## pristine Rh(111), surface Rh atom (bonded to 9 Rh, and to As of the adsorbate; 0.1 Å above the adsorbate-free surface's top heavy atom) beside intact adsorbed AsH3, 1.01 nm⁻² coverage
PBEsol ΔSCF on r2SCAN+rVV10 geometries results
remark: its lab check passed, but had no case like this; at best metastable, as a reacted form is lower
core-level Rh 3d5/2 binding energy (from the Fermi level, calibrated to one measured line): 307.13 eV
core-level Rh 3d5/2 binding-energy shift (relative to the substrate's own line): -0.08 eV